- Ag2CuSbSe4 (I-4): PBEsol volume 25.0 Å³ per atom
- MgCdZn2O4 (I-4m2): PBEsol bulk modulus 166 GPa
- Ra4Sr2Se5S (C2/m): PET-MAD-S 1.6+D3(BJ) (machine-learned potential) formation energy -2.26 eV per atom
- AlIn3P2As2 (Amm2): HSE06 volume 25.6 Å³ per atom
- AgTeF6 (Fm-3m), ε_biax = +0.8% in the (111) plane: HSE06 density of states within about 0.2 eV of the Fermi level 0.209 states/eV per atom, energy relative to the unstrained cell 0.137 meV/atom, mean in-plane stress, positive in tension 0.119 GPa
- PZT 50/50 (Pm): LDA mean electron effective mass 0.60 electron masses
- NaCs2AsCl6 (Fm-3m): MACE-MPA-0 (machine-learned potential) volume 30.5 Å³ per atom
- 1T-NiTe2 (P-3m1): PBEsol density of states within about 0.4 eV of the Fermi level 0.529 states/eV per atom, highest zone-centre vibration of the computed cell 224.0 cm⁻¹